{"formula": "CaP2O6", "sg": "Cc", "case": "F on O's site, site 4a at 0.16 0.22 0.65, in the growth that favours it most", "xc": "r2SCAN with HSE06 band edges", "midgap formation energy [eV]": 1.16}
{"formula": "(SbxY1−x)2S3 (x = 0.875)", "sg": "Pnma", "case": "substitutionally disordered alloy", "xc": "HSE06", "calculated Eg [eV]": 2.12}
{"formula": "Ni3Al7", "sg": "Im-3m", "case": "(110) face, Al termination above Ni", "xc": "r²SCAN", "workfunction [eV]": 4.34}
{"formula": "tetragonal Ag6SiO4(SeO4)", "sg": "I41/amd, #141", "case": "substitutional Pr on the Ag site, 8e site (0, 0.25, 0.11), in equilibrium with the decomposition products of the host", "xc": "r2SCAN with HSE06 band edges", "remark": "further charges may be stable", "midgap formation energy [eV]": 2.71}
{"formula": "Ga4SbAs3", "sg": "P-43m", "case": "(110) face, Ga2SbAs termination above Ga2As2 and, on the other side, Ga2As2 termination above Ga2SbAs", "xc": "r2SCAN+rVV10", "γ_avg [J m⁻²]": 0.77, "mean direction-averaged surface stress (tensile positive) [N/m]": 0.6}
{"formula": "magnesium amidoborane monoammoniate", "sg": "P2_1/c", "case": "(100) face, a half-occupied layer of H termination above N, from the bulk band edges", "xc": "r2SCAN+rVV10", "electron affinity [eV]": -0.22}
{"formula": "Bi2S6O21", "sg": "P-1", "case": "neutral O vacancy, site 2i at 0.23 0.7 0.03, O-rich", "xc": "r²SCAN", "formation enthalpy [eV]": 1.89}
{"formula": "Cs2CdSn3Se8", "sg": "P2_12_12_1", "xc": "r2SCAN+rVV10 with HSE06 band edges", "p-type Fermi-level pinning energy relative to the valence band maximum [eV]": 0.63, "EC − EF at the n-type dopability limit [eV]": -0.18}